- reaction Me-amd* → CH3CNCH3* + CH3N* on Al-terminated Ni2Al3(10-11), Me-amd: N,N'-dimethylacetamidinate: optB88-vdW//rev-vdW-DF2 (remark: not checked against measurements) surface reaction energy ΔE, each adsorbate in its own cell -0.63 eV
- reaction Zr(CH3O)(MeCp)2(CH3)* + H* → Zr(CH3O)(MeCp)2* + CH4* on Al-terminated D023-ZrAl3(110): rev-vdW-DF2 (remark: this method puts whole depositions too far uphill) surface reaction energy ΔE, each adsorbate in its own cell -0.85 eV
- otherwise clean Si(001)-2×1 with rebonded SB steps, reaction BH2* → BH* + H* (decomposition of an adsorbed fragment; the group's H moves to a surface Si atom that is three or more bonds from its site, and its B atom bonds to a surface Si atom that is two bonds from its site) at two neighbouring rebonded atoms at a step's foot (Si-BH2 and Si-H), 4.73 nm² cell: r²SCAN+rVV10 (remark: not checked against measurements; a bare dimer is flat rather than buckled in some state; its electronic state is in doubt; the steps were kept buckled, though a level form with spins is lower in some methods; the surface rearranged as it relaxed) reaction energy (negative = exothermic) -0.87 eV
- reaction Hf(N(CH3)2)2(NH2)(Cp)* → Hf(N(CH3)2)2(Cp)* + NH2* on Hf/N-terminated HfN(100): r²SCAN+rVV10//rev-vdW-DF2 (remark: this method puts whole depositions too far uphill) surface reaction energy ΔE, each adsorbate in its own cell 0.32 eV
- reaction CpH* → (Cp)* + H* on Al/Cu-terminated η2-CuAl(001) (axes b < c < a): rev-vdW-DF2 (remark: not checked against measurements) surface reaction energy ΔE, each adsorbate in its own cell 0.22 eV
- vitreous HfAl₂O₅, reaction Hf-O + HCl → Hf-Cl + H-O of one molecule with one Hf-O bond, for cleavage of one typical Hf–O bond of length 2.27 Å, Hf center bound to 7 O, departing O bound to 3 Al and 1 Hf, angles at O of 79°, 100° and 125° to the bond: PBE0-D3(BJ) on r²SCAN+rVV10 geometries (remark: the same calculation in r2SCAN+rVV10 missed its lab check on reaction energies; a learned potential made the glass; other bonds change too; the search is unsure in glasses with a metal; the molecule falls apart with no barrier) energy of the product minus that of the free molecule plus the empty glass 1.13 eV
- otherwise H-covered 4H-SiC(11-20), reaction F* + H* → HF(g) (recombinative desorption) at two bonded surface atoms (Si-F and C-H), 1.07 nm² cell: HSE06-D3(BJ)//r²SCAN+rVV10 (remark: not checked against measurements) reaction energy ΔE with the products at infinite separation 4.45 eV, reaction energy with the products still adsorbed 3.83 eV, energy of desorption of the volatile reaction product 0.62 eV
- otherwise clean Ge(001)-2×1, reaction Cl* + H* → HCl(g) (recombinative desorption) at facing atoms of two dimer rows (Ge-Cl and Sn-H), 2.56 nm² cell: HSE06-D3(BJ)//r²SCAN+rVV10 (remark: not checked against measurements) reaction energy with products at infinite separation 1.18 eV, reaction energy with products still adsorbed 0.80 eV, desorption energy of the volatile product 0.38 eV
- reaction SiH₃CH₃* → SiH₂CH₃* + H* on Ru/Si-terminated CsCl-type RuSi(110) precovered with 7.2 Cl per nm², 0.97 nm² surface supercell: r²SCAN+rVV10//rev-vdW-DF2 (remark: not checked against measurements; the layer rearranges into a higher form than its reference, and a lower one may exist; the surface itself rearranges) surface reaction energy ΔE, each adsorbate in its own cell -0.03 eV
- vitreous Al₃O₃N, reaction Al-O + NH3 → Al-NH2 + H-O of one molecule with one Al-O bond, one representative bond, length 1.98 Å, reacting Al center with 3 O and 2 N neighbors, departing O with 3 Al at 88° and 123° relative to the bond: rev-vdW-DF2 on r²SCAN+rVV10 geometries (remark: the same calculation in r2SCAN+rVV10 missed its lab check on reaction energies; a learned potential made the glass; other bonds change too; the search is unsure in glasses with a metal) energy of the product minus that of the free molecule plus the empty glass 2.57 eV
- elementary step AlH(CH₃)₂* → Al(CH₃)₂* + H* on Al₃Sc(111) (Al/Sc termination, CH₃ precoverage 8.6 nm⁻²), 1.16 nm² surface supercell: rev-vdW-DF2 (remark: this method puts whole depositions too far uphill) surface reaction energy ΔE, each adsorbate in its own cell 0.02 eV
- elementary step CH₃NCH* + * → CH₂NCH* + H* on Pt(111): RPBE//rev-vdW-DF2 (remark: not checked against measurements) surface reaction energy ΔE, each adsorbate in its own cell 0.44 eV